First-principles data

Compound; Symmetry; Case; Method; Result
cubic Cu4HfZr; F-43m; -; TM; density of states within about 0.2 eV of the Fermi energy 1.247 states/eV per atom
orthorhombic CoPtRuW; Pmmm; -; GGA-PBEsol; "density of states within about 0.2 eV of the Fermi energy 0.780 states/eV per atom; Fermi-surface average of vF 3.182 10⁵ m/s; spin polarization near the Fermi level 10.14 %; Hill shear modulus 172.5 GPa; aggregate Young's modulus Y (VRH) 437.4 GPa; highest spin moment of any atom 0.346 μB"
rock salt hafnium nitride; -; +1.6% strain applied along the [111] axis; LDA; "density of states within about 0.2 eV of the Fermi energy 0.290 states/eV per atom; Fermi-surface average of vF 11.14 10⁵ m/s; strain energy Es 2.843 meV/atom; uniaxial normal stress (compression negative) 5.221 GPa"
Lu2S; P4/nmm; -; SG4; density of states within about 0.2 eV of the Fermi energy 0.625 states/eV per atom
Ba2BiSb2; Immm; -; HSE; density of states within about 0.2 eV of the Fermi energy 0.352 states/eV per atom
orthorhombic AgPt5; Cmmm; -; BLYP; density of states within about 0.2 eV of the Fermi energy 1.294 states/eV per atom
tetragonal CuRu3V2; P4/mmm; -; r2SCAN+rVV10; density of states within about 0.2 eV of the Fermi energy 0.394 states/eV per atom
cubic AgCu4Sr; F-43m; -; HSE; density of states within about 0.2 eV of the Fermi energy 0.501 states/eV per atom
cubic Cu3In; Pm-3m; -; M06-SX; "density of states within about 0.2 eV of the Fermi energy 0.204 states/eV per atom; Fermi-surface average of vF 15.94 10⁵ m/s"
orthorhombic Ti2W; Cmcm; -; GGA-PBEsol; density of states within about 0.2 eV of the Fermi energy 1.317 states/eV per atom
MgPt2In; I4/mmm; -; TPSS; "density of states within about 0.2 eV of the Fermi energy 0.246 states/eV per atom; Fermi-surface average of vF 10.15 10⁵ m/s"
tetragonal LaScSe2; P4/mmm; using the YScSe2 cell parameters; HSE; "density of states within about 0.2 eV of the Fermi energy 0.493 states/eV per atom; Fermi-surface average of vF 7.414 10⁵ m/s"
orthorhombic CuMg3Zn2; Cmmm; using the Mg3Au2Cu cell parameters; LDA; density of states within about 0.2 eV of the Fermi energy 0.298 states/eV per atom
trigonal N4Ru3W; P3m1; -; GGA-PBEsol; "density of states within about 0.2 eV of the Fermi energy 0.588 states/eV per atom; Hill shear modulus 77.47 GPa; aggregate Young's modulus Y (VRH) 212.7 GPa; C11 373.5 GPa; C12 141.2 GPa; C13 280.8 GPa"
monoclinic Al6Y2Zn; C2/m; -; LDA; density of states within about 0.2 eV of the Fermi energy 0.291 states/eV per atom
tetragonal Ag2CuSbTe4; I-42m; +2% strain applied along the [100] axis; LDA; "density of states within about 0.2 eV of the Fermi energy 0.453 states/eV per atom; strain energy Es 0.906 meV/atom; uniaxial normal stress (compression negative) 0.504 GPa"